Simulation summary

Q: What does r²SCAN give for Zr$_2$CuSi in Pmn2$_1$?
A: The mass density is 6.35 g cm⁻³, the cohesive energy is 5.59 eV per atom and the DOS at the Fermi level is 0.806 per eV per atom.

Q: What does r²SCAN give for Cr3Ir7 in C2/m?
A: The mass density is 18.07 g cm⁻³, the energy above the convex hull of competing phases is 9 meV/atom, the cohesive energy is 6.27 eV per atom and the DOS at the Fermi level is 0.64 per eV per atom.

Task: estimate the PBEsol result for Ca$_4$AuGa$_3$ in Pmm2.
Answer: mass density 4.70 g cm⁻³, energy above the convex hull of competing phases 23 meV/atom and DOS at the Fermi level 0.67 per eV per atom

Q: What does r²SCAN give for Gd3CuO6 in P-1?
A: The mass density is 7.85 g cm⁻³, the energy above the convex hull of competing phases is 14 meV/atom and the cohesive energy is 6.27 eV per atom.

Q: What does HSE06+D3 give for Ho$_2$S$_3$ in Pnma?
A: The mass density is 7.02 g cm⁻³ and the energy above the convex hull of competing phases is -63 meV/atom.
When Ho2S3 (monoclinic, P21/m) is measured, the density is 5.92 g/cm³.

Q: What does r2SCAN+rVV10 give for Ag3TiTe4 in P-43m?
A: The mass density is 5.72 g cm⁻³, the energy above the convex hull of competing phases is 82 meV/atom, the cohesive energy is 3.33 eV per atom and the DOS at the Fermi level is 1.02 per eV per atom.

Q: What does r²SCAN give for CaZn$_{10}$Al$_2$ in Fmmm?
A: The mass density is 6.06 g cm⁻³, the energy above the convex hull of competing phases is 49 meV/atom, the cohesive energy is 1.98 eV per atom and the DOS at the Fermi level is 0.22 per eV per atom.

Q: What does r2SCAN+U give for LaMo$_2$O$_6$ in P2$_1$?
A: The mass density is 5.64 g cm⁻³ and the energy above the convex hull of competing phases is 71 meV/atom.

Task: estimate the r²SCAN result for Ca$_3$Zn in Cmcm.
Answer: mass density 2.25 g cm⁻³, energy above the convex hull of competing phases 1 meV/atom, cohesive energy 2.06 eV per atom and DOS at the Fermi level 0.92 per eV per atom
As measured, it has a density of 2.2 g/cm³ (Re3B type, X-ray density, X-ray diffraction).

Task: estimate the r²SCAN result for MnFeAl in P6$_3$/mmc.
Answer: mass density 5.71 g cm⁻³, energy above the convex hull of competing phases 68 meV/atom, cohesive energy 3.99 eV per atom and DOS at the Fermi level 0.27 per eV per atom

Q: What does r²SCAN give for Ho3CuGeS7 in P63?
A: The mass density is 5.86 g cm⁻³ and the energy above the convex hull of competing phases is -6 meV/atom.

Task: estimate the r2SCAN+rVV10 result for Nd$_2$Ti$_3$O$_8$Br$_2$ in Pbcn.
Answer: mass density 5.39 g cm⁻³ and energy above the convex hull of competing phases 17 meV/atom

Task: estimate the r²SCAN result for NbNiH$_3$ in Cmcm.
Answer: mass density 7.17 g cm⁻³, energy above the convex hull of competing phases -3 meV/atom, cohesive energy 3.80 eV per atom and DOS at the Fermi level 0.26 per eV per atom

Task: estimate the r2SCANh result for Ba$_3$Ta$_5$O$_{15}$ in P4/mbm.
Answer: mass density 8.18 g cm⁻³ and energy above the convex hull of competing phases 1 meV/atom

Q: What does r2SCAN+rVV10 give for orthorhombic BiSbSe3 in Pnma?
A: The mass density is 6.73 g cm⁻³, the energy above the convex hull of competing phases is 5 meV/atom and the cohesive energy is 3.05 eV per atom.

Task: estimate the r²SCAN result for FeCrO$_3$ in R3c.
Answer: mass density 5.29 g cm⁻³, energy above the convex hull of competing phases 11 meV/atom and cohesive energy 5.39 eV per atom
Experiment gives FeCrO3 (R-3c) a density of 5 g/cm³.